HSE06+D3(BJ)-ATM predicts that monoclinic Li5In3O4 [Cm] has a theoretical bandgap of 0.00 eV.
r2SCAN+SOC gives tetragonal Au2ZnSb2 [I4/mmm] a theoretical bandgap of 0.00 eV.
HSE06 hybrid DFT predicts that trigonal ordered Ge0.5Si0.5C [P3m1] has a theoretical bandgap of 2.71 eV.
DFT-LDA predicts that Hf2ZrTiO8 [P-42m] (-1.5% biaxial strain in the (001) plane) has a theoretical bandgap of 3.34 eV.
revTPSS predicts that fcc Rh has a theoretical bandgap of 0.00 eV. Experiment gives it a band gap of 0 eV (a metal, no gap).
DFT (PBE) predicts that cubic CsMnF3 [Pm-3m] has a theoretical bandgap of 3.05 eV.
revTPSS predicts that monoclinic ordered In0.5Al0.5N [Cm] (+1.6% biaxial strain in the (001) plane) has a theoretical bandgap of 1.02 eV. Experimentally, In0.5Al0.5N (alloy, wurtzite, P63mc) has an optical gap of 2.56 eV (film, sputtered on sapphire, degenerate n-type 10^20-10^21 cm-3, Burstein-Moss shifted).
DFT (PBEsol) gives trigonal CoCu [P-3m1] (on the lattice of RhCo) a theoretical bandgap of 0.00 eV.
MS2 gives tetragonal TaLaO4 [P-4m2] a theoretical bandgap of 2.19 eV.
mBJ gives trigonal ordered Mg0.25Cd0.5Zn0.25S [P3m1] a theoretical bandgap of 2.97 eV.
HSE03 gives orthorhombic MnS [Cmc21] a theoretical bandgap of 3.26 eV.
r2SCAN meta-GGA predicts that rhombohedral Cr2S3 [R-3] (on the lattice of Cr2Se3) has a theoretical bandgap of 0.41 eV. Measurements on unstrained Cr2S3 (phase not stated) find a band gap of 0.9 eV.
r2SCAN meta-GGA predicts that tetragonal Pt3Co2Si10 [I4/mmm] (at 1.5 GPa) has a theoretical bandgap of 0.00 eV.
SCAN predicts that orthorhombic Hf2BiKO6 [Pmm2] (-3% uniaxial strain along [010]) has a theoretical bandgap of 3.80 eV.
DFT-LDA gives rhombohedral ordered Na0.5Li0.5Cl0.5I0.5 [R3m] (at 0.5 GPa) a theoretical bandgap of 3.12 eV.
rVV10 predicts that 1T-SnSe2 (remark: doubtful: the gap is so narrow that the bands may be crossed or inverted) has a theoretical bandgap of 0.14 eV. In the lab, SnSe2 (P-3m1) shows a band gap of 1.02 eV.
HSE06@PBE gives trigonal ordered In0.375Ga0.625N [P3m1] a theoretical bandgap of 1.20 eV.
PBEsol+U gives tetragonal CrMoSr2O6 [P4/mmm] (remark: not the ground state) a theoretical bandgap of 0.00 eV.
LAK predicts that L12 Rh3Ta has a theoretical bandgap of 0.00 eV.
PBE+D3(BJ) predicts that orthorhombic ordered W0.5Mo0.5S0.5Se1.5 [Pmn21] has a theoretical bandgap of 0.77 eV.
SCAN gives orthorhombic NiCoPAs [Pmm2] (at 8 GPa) a theoretical bandgap of 0.00 eV.
DFT (PBEsol) gives monoclinic SnSi3CGe3 [Pm] (+2% biaxial strain in the (001) plane) a theoretical bandgap of 0.00 eV.
r2SCAN+rVV10 gives orthorhombic MoZrTi2Si4 [Pmm2] a theoretical bandgap of 0.00 eV.
DFT (PBEsol) gives hexagonal Bi [P63/mmc] a theoretical bandgap of 0.00 eV. In the lab, Bi (phase not stated) shows a band gap of 0.8 eV (monolayer, planar honeycomb bonded to SiC(0001), topologically nontrivial gap).